{"compound": "Ce1 S4 Sr2", "space_group": "Pbam", "method": "r2SCAN+rVV10", "K_0 [GPa]": 54}
{"compound": "Cs4 Fe1 O5 Rb2 Zn1", "space_group": "Cm", "method": "r2SCAN+U", "formation enthalpy [eV per atom]": -1.44}